When cubic HfSe2 [Pa-3] is calculated with rev-vdW-DF2, the ΘD (elastic) is 241.8 K. When MgSiO3 [R32] is calculated with DFT (PBEsol), the ΘD (elastic) is 933.2 K. Measurements on MgSiO3 (enstatite, Pbca) find a Debye temperature of 731 K (298 K, from elastic constants, from room-temperature elastic moduli). We ran DFT (r2SCAN) on TaVC2 [P4/mmm] and found that its ΘD (elastic) is 708.4 K. We ran DFT (r2SCAN) on rhombohedral ScInN2 [R-3m] and found that its ΘD (elastic) is 612.3 K. We ran MACE-MPA-0 (machine-learned potential) on monoclinic In3GaSb4 [Cm] and found that its ΘD (elastic) is 194.9 K. We ran DFT (PBE) on trigonal In2AlN3 [P3m1] and found that its ΘD (elastic) is 452.6 K. We ran PET-MAD-S 1.6 (machine-learned potential) on orthorhombic Ga3AsSb2 [Imm2] and found that its ΘD (elastic) is 273.4 K. When trigonal Al3N2As [P3m1] is calculated with DFT (PBE), the ΘD (elastic) is 497.8 K. We ran SevenNet-l3i5 (machine-learned potential) on ZnSnAs2 [R3m] and found that its ΘD (elastic) is 202.4 K. In experiments on ZnSnAs2 (I-42d), the Debye temperature is 270 K (from elastic constants). When NbSe2F [P4/mmm] is calculated with SevenNet-l3i5 (machine-learned potential), the ΘD (elastic) is 261.2 K. We ran PET-MAD-S 1.6 (machine-learned potential) on orthorhombic InAl5As6 [Pmm2] and found that its ΘD (elastic) is 347.0 K. When orthorhombic PtGe2 [Pnnm] is calculated with DFT (PBEsol), the ΘD (elastic) is 296.0 K.